DFT results

| compound | system | method | result |
|---|---|---|---|
| gaseous PdCl2(PMe3)⁺ | doublet, cation of: dichloro(trimethylphosphine)palladium | ωB97X-D3(BJ) | Hirshfeld charge on the Pd atom 0.69 e; least positive Hirshfeld charge on one Cl atom -0.19 e; most positive Hirshfeld charge on one Cl atom -0.18 e; Hirshfeld charge on the trimethylphosphine ligand 0.67 e; Hirshfeld spin population on the Pd atom 0.54; lowest Hirshfeld spin population on one Cl atom 0.21 |
| A-type La₂O₃ | Hᵢ–N_{O} complex, charge 0, at a 6-fold site of O, C3v symmetry, local vibrational mode: the highest of 2, mainly a stretch of N-H | PBEsol at r2SCAN's lattice | harmonic wavenumber 3262 cm-1 |